* (010)-oriented orthorhombic TiIrSi surface [Pnma], 3.8 Å slab: LDA calculated energy gap 0.0 eV
* orthorhombic tridymite (SiO2) [C222_1]: PBE0@PBE calculated energy gap 8.1 eV; vs experiment: SiO2 (phase not stated): band gap 9.0 eV (indirect)
* tetragonal SeS [P4/mmm]: PBEsol+D3(BJ) density of states within about 0.4 eV of the Fermi energy 0.475 states/eV per atom
* Fe3Co, film, in (010) orientation,, t_film ≈ 8 Å, surface ∥ parent {110}_cubic, outermost Co → Cu: r2SCAN density of states within about 0.2 eV of the Fermi energy 0.637 states/eV per atom, spin polarization near the Fermi level -56.40 %, largest on-site spin moment 3.009 Bohr magnetons
* (110)-oriented B1 PbSe surface, 8.6 Å slab: HSE06 calculated energy gap 1.6 eV; vs experiment: bulk PbSe (halite, Fm-3m): band gap 0.27 eV
* 2H-MoSe2, neutral Mo self-interstitial, in the selenium-rich limit, using a cell of 24 atoms: LDA (remark: doubtful: it includes the strain energy of another functional's geometry) defect formation enthalpy ΔHf 4.9 eV
* TaNbP2 [Pc], (010) surface, 9.4 Å film: WC workfunction 3.9 eV
* CoAl6 [Immm], (110) surface, 11.3 Å film: LDA workfunction 4.2 eV